Simulation summary

the gas-phase dissociative electron attachment e⁻ + Hf(MeCp)Me → Hf(MeCp)⁻ + CH3 by ωB97M-V//ωB97X-D3(BJ) (remark: not checked against measurements; spin-contaminated; a ground state's spin is unsure) → thermodynamic energy threshold E_thr at 0 K 2.93 eV
the gas-phase dissociative electron attachment e⁻ + Mo(OH)3 → Mo(OH)2 + OH⁻ by B2GP-PLYP-D3(BJ)//ωB97X-D3(BJ) (remark: not checked against measurements) → thermodynamic energy threshold E_thr at 0 K 2.73 eV
gas-phase dissociative ionization e⁻ + ZnEt2(OH2) → ZnEt(OH2)⁺ + C2H5 + 2 e⁻ by B2GP-PLYP-D3(BJ)//ωB97X-D3(BJ) (remark: not checked against measurements) → thermodynamic energy threshold E_thr at 0 K 8.25 eV
e + ZnS → Zn+ + S- + e (ion-pair production, gas phase) by CCSD(T)//ωB97X-D3(BJ) (remark: not checked against measurements) → thermodynamic energy threshold E_thr at 0 K 8.77 eV
YCl3⁻ formation through loss of neutral CO in DEA to gaseous YCl3(CO) by CCSD(T)//ωB97X-D3(BJ) (remark: not checked against measurements) → thermodynamic energy threshold E_thr at 0 K -0.94 eV
the gas-phase dissociative ionization e⁻ + GeH3(NCO) → GeH2(NCO) + H⁺ + 2 e⁻ by PBE0-D3(BJ)//ωB97X-D3(BJ) (remark: not checked against measurements) → thermodynamic energy threshold E_thr at 0 K 17.02 eV
the gas-phase dissociative electron attachment e⁻ + ZrCl4(NH3) → ZrCl4⁻ + NH3 by B2GP-PLYP-D3(BJ)//ωB97X-D3(BJ) (remark: not checked against measurements) → thermodynamic energy threshold E_thr at 0 K -0.56 eV
dissociative ionization of gas-phase AlClBr2 by electron impact to give AlClBr⁺ + Br + 2e⁻ by ωB97M-V//ωB97X-D3(BJ) (remark: not checked against measurements) → thermodynamic energy threshold E_thr at 0 K 11.80 eV